First-principles data

Crystal, Symmetry, System, Theory, Result
Sc6Ga2AlInN10, Amm2, -, r2SCAN, theoretical density 5.223 g/cm^3; average nearest-neighbor distance ⟨d_NN⟩ 2.149 Å; lattice parameter along the a axis 4.449 Å; length of lattice vector b 4.451 Å; length of lattice vector c 22.19 Å; mean Al–neighbor distance (6 nearest neighbors) 2.179 Å
GeSiCSn, R3m, "(11-20) surface, 11.2 Å film", PBEsol, calculated electronic band gap 0.00 eV